Computed values

HSE06 on r2SCAN geometries run on H-terminated Si(111) (one H per surface Si) after addition of 2.6 HF per nm², recoil ejection of SiF3 from the surface, SiF₃ group with 1 Si–Si back-bond and its Si at 0.65 Å below the outermost atom, launched as a whole along the outward normal, 1.15 nm² surface cell, T = 0 K (remark: the same calculation in r2SCAN missed its lab check on differences between elements' cohesive energies) finished: energy cost of removing a neutral SiF₃ group with both fragment and surface held rigid = 3.23 eV